{"compound": "MgAl2O4", "space_group": "Cmcm", "system": "P substituting for Mg, 10% P", "method": "HSE06", "unit cell dimension a [angstrom]": 2.778, "unit-cell edge length b [angstrom]": 9.190, "lattice constant c [angstrom]": 9.452, "average of the 6 shortest interatomic distances from the doping site [angstrom]": 2.283, "relative change in mean atomic volume [%]": 1.562}
{"compound": "Mn2Ge", "system": "(10-10)-cut slab, t ≈ 14 Å, outermost Mn atoms replaced with Ti", "method": "BEEF-vdW", "DOS within ~0.2 eV of EF [states/eV per atom]": 0.932, "DOS spin polarization near EF [%]": -19.61, "maximum site-projected spin moment [μ_B]": 2.506}
{"compound": "AgGa2S3I", "space_group": "Cm, no. 8", "method": "HISS", "calculated widest DOS gap near the Fermi level EF [eV]": 2.572, "calculated energy gap between occupied and unoccupied states [eV]": 2.572}
{"compound": "Ru7Rh5", "space_group": "P-6m2, no. 187", "method": "r²SCAN", "DOS within ~0.4 eV of EF [states/eV per atom]": 1.040}
{"compound": "HgZnSSe", "space_group": "Pm, no. 6", "method": "PBEsol", "bulk modulus [GPa]": 61}
{"compound": "Ga4Al2BP7", "space_group": "R3m, no. 160", "system": "neutral Ga monovacancy (site 3 of 4), 56-atom supercell", "method": "SOGGA", "remark": "doubtful", "total magnetization of the cell [μ_B]": 1.083}
{"compound": "Fr3FeF6", "space_group": "Fm-3m, no. 225", "system": "(1 1 0) facet, 6.8 Å thin film", "method": "HSE06", "E_vac − E_VBM [eV]": 6.86}
{"compound": "LiBaSb", "space_group": "P4/nmm, no. 129", "method": "HSE06", "unit cell dimension a [angstrom]": 4.944, "lattice constant c [angstrom]": 7.589, "density [g/cc]": 4.764, "avg. NN distance rNN [angstrom]": 3.098, "Sb–neighbour distance averaged over the 4 closest atoms [angstrom]": 2.935}
{"compound": "ZnTiF6", "space_group": "P-31c", "system": "Al substituting for Ti, 1 in 6", "method": "PBEsol+U", "total magnetization of the cell [μ_B]": 0.991, "maximum site-projected spin moment [μ_B]": 0.092}
{"compound": "SrHfP2", "space_group": "R3m", "system": "(11-20) surface, 5.7 Å film", "method": "LDA", "EA [eV]": 3.43}
{"compound": "hexagonal tungsten mononitride", "space_group": "P-6m2, no. 187", "system": "Sr-for-W substitution, 1 of 18 replaced", "method": "HISS", "DOS within ~0.4 eV of EF [states/eV per atom]": 0.273}
{"compound": "Li2Nb2Se3S", "space_group": "P3m1", "system": "(11-20) surface, 8.6 Å film", "method": "vdW-DF3-opt2", "remark": "doubtful: it includes the strain energy of another functional's geometry", "E_surf [J m-2]": 1.46}